hexagonal lanthanum oxide (No. 164), scandium dopant on a lanthanum site (Sc_La), net spin 1 μB at charge +1 and 0 μB at charge 0 by DD-r2SCAN + one-dimensional multiphonon theory with HSE06 coupling (remark: the host also self-traps holes; from an extrapolated curve; such values missed their lab check badly, and real capture can be far faster) → hole-capture cross section of the 0 charge state at 300 K, direct multiphonon process 7.4e-15 cm²
gas-phase formation of Sn(C2H5)Cl and Al(C2H5)2Cl from SnCl2 and Al(C2H5)3 via ligand exchange by CCSD(T)//ωB97X-D3(BJ) (remark: not checked against measurements) → ΔHr(T = 298 K) -27.9 kJ mol⁻¹
bixbyite indium oxide (No. 206), interstitial nitrogen (N_i), charge +3, no free-carrier scattering, 1e20 defects/cm³ by HSE06 (partly with r2SCAN force constants) + T-matrix and Boltzmann transport (remark: the same calculation in r2SCAN missed its lab check on dopants that give free carriers; the defect's scattering is probably a little low; rough, as an atom is too loosely held to be harmonic) → lattice thermal conductivity at 300 K with defect scattering from force-constant changes only (defect mass neglected) 9.66 W m⁻¹ K⁻¹
ordered Hf0.5Zr0.5O2 (No. 7), gallium–nitrogen complex (Ga_Hf–N_O), an ordered alloy, in its lowest form at each charge by DD-r2SCAN (remark: the supercell may bias an open shell's anisotropy; not checked against measurements) → min eig(Pij), elastic dipole tensor, q = +1, EF − E_VBM = 0 (positive for expansion) 1.0 eV, intermediate principal value of the elastic dipole tensor (positive = expansive) for charge state +1, Fermi level at the VBM 4.6 eV, highest elastic dipole principal value for the defect with charge +1, Fermi level at the top of the valence band (expansion positive) 7.5 eV
pristine Al(111), ordered monolayer of the thiol C12H10S (R-SH → RS* + ½ H2, R = biphenyl-4-yl), 4.15 molecules per nm², 2 per cell by rev-vdW-DF2 (remark: this kind of calculation missed its lab check) → monolayer thickness (top atom of the uncoated surface to top atom of the molecules, excluding H) 9.4 Å
amorphous La2Si2O7, reaction Si-O + HBr → Si-Br + H-O of one molecule with one Si-O bond, at one 1.7 Å bond picked for a low product, with the attacked Si bonded to 4 O, and the leaving O to 2 Si at an angle of 140° to the bond by r2SCAN+rVV10 (remark: this method missed its lab check on reaction energies; a learned potential made the glass; other bonds change too; the search is unsure in glasses with a metal; the molecule splits at another bond first) → Gibbs free energy of reaction at 25 °C with each gas at 1 bar 0.01 eV, Gibbs free energy of reaction at 400 °C with each gas at 1 bar 0.59 eV, Gibbs free energy of reaction at 900 °C with each gas at 1 bar 1.32 eV
wurtzite AlN (P63mc), Ti on Al's site next to interstitial H, charge -1, spin 1/2, about Cs symmetry, nucleus: Al with 4 N at 1.83 to 1.91 Å, 3.17 Å from the atom with the most spin, mean of 2 alike by DD-PBE0 on HSE06 geometries (remark: the sign means little, as η is near 1) → ²⁷Al CQ 3.35 MHz
amorphous phase of In-Ga-Zn-O with 1:3:6 cation stoichiometry, Zn atom (bonded to 4 O at 1.93 to 2.02 Å) (the lower in coupling of 2 such), defect-free, quenched sample 7 by HSE06 on r2SCAN geometries (remark: such values missed their lab check; a learned potential made the glass) → ⁶⁷Zn NMR quadrupolar coupling parameter C_Q 10.4 MHz
amorphous GeSe, reaction Ge-Se + NH3 → Ge-NH2 + H-Se of one molecule with one Ge-Se bond, at one 2.5 Å bond picked for a low transition state, with the attacked Ge bonded to 2 Se, and the leaving Se to 2 Ge at an angle of 93° to the bond, at the transition state by r2SCAN+rVV10 (remark: a learned potential made the glass; the attacked bond doesn't fully break) → Bader atomic charge Q of the attacked germanium centre 0.88 e, atoms-in-molecules (AIM) net charge of the leaving selenium -0.36 e, q_Bader(N of the molecule) -1.36 e, Bader charge of the transferred hydrogen 0.13 e
surface reaction Al(CH3)3(ads) → Al(CH3)2(ads) + CH3(ads) on (CH3)3CN-covered Mo(321) (3.0 (CH3)3CN per nm²), 1.67 nm² cell by harmonic transition-state theory on r2SCAN+rVV10//rev-vdW-DF2 (remark: the same calculation in rev-vdW-DF2 missed its lab check on clean surfaces' barriers; the layer has a lower arrangement that the search missed; the layer rearranges into a higher form than its reference, and a lower one may exist; the search may have missed a lower arrangement of the layer; may be too fast, as any rise to the separated fragments isn't counted) → log10 of the unblocked reaction probability per gas-surface encounter at 300 °C (no blocking by the layer) 0.0
amorphous phase of In-Ga-Zn-O with 1:2:1 cation stoichiometry, Ga atom (bonded to 4 O at 1.82 to 1.88 Å) (the lower in coupling of 2 such), defect-free, quenched sample 8 by DFT-r2SCAN (remark: such values missed their lab check; a learned potential made the glass) → ⁷¹Ga quadrupolar coupling constant C_Q 13.1 MHz, asymmetry parameter of the nuclear quadrupole interaction 0.36
(2×1) dimer reconstruction of silicon (100) bearing one chemisorbed hydrogen atom on each dimer atom, reaction Si-H* + Si3H8 → Si-SiH2(SiH3)* + SiH4 (ligand exchange on a hydrogen-ended surface), 1.18 nm² cell by transition-state theory on HSE06-D3(BJ)//r2SCAN+rVV10 with a CCSD(T) cluster correction (remark: not checked against measurements) → common logarithm of the reaction rate in s⁻¹ per open site under 1 Torr of reactant gas at 100 °C -27.1, common logarithm of the reaction rate in s⁻¹ per open site under 1 Torr of reactant gas at 200 °C -21.4, common logarithm of the reaction rate in s⁻¹ per open site under 1 Torr of reactant gas at 300 °C -17.6, common logarithm of the reaction rate in s⁻¹ per open site under 1 Torr of reactant gas at 400 °C -14.9, log10 k for the surface reaction of the adsorbed reactant (k in s⁻¹, 100 °C) -22.6, log10 k for the surface reaction of the adsorbed reactant (k in s⁻¹, 200 °C) -15.4
monoclinic (P21/c) Hf0.25Zr0.75O2 with La on 6.25% of the cation sites and compensating vacancies on 1.56% of the O sites, stress-free, one quasi-random Zr23Hf7La2O63 cell by r2SCAN+rVV10 → crystallographic density 6.804 g/cm³, effective frequency of the polar phonons 333 cm⁻¹
θ-alumina, oxygen divacancy (V_O–V_O), charge -1, spin 1/2, on the O site with 3 Al at a mean 1.83 Å and the O site with 3 Al at a mean 1.79 Å, about C1 symmetry, nucleus: O with 4 Al at 1.79 to 2.07 Å, 2.07 Å from the atom with the most spin by DFT-HSE06 → isotropic ¹⁷O HFCC -36.6 MHz, anisotropic part b of the ¹⁷O hyperfine interaction (A∥ = a_iso + 2b) -4.56 MHz, ¹⁷O quadrupolar coupling constant CQ -1.70 MHz, nuclear quadrupole coupling asymmetry η 0.22, Voronoi atomic spin population ρ 0.034 electrons, PAW-sphere s spin population of the atom 0.004 electrons
cubic PtAl2 (platinum dialuminide) (No. 225), freestanding 3.15 nm (100) film, 21 atomic layers, both faces Al-terminated by DFT-r2SCAN (remark: this method missed its lab check on elements' work functions) → work function Φ 4.00 eV
the gas-phase protolysis SiHCl3 + PH3 → PH2SiHCl2 + HCl by ωB97X-D3(BJ) → molar reaction entropy ΔrS at T = 298 K and p = 1 bar 5.3 J/(mol K), zero-point energy correction to the reaction enthalpy -2.8 kJ mol⁻¹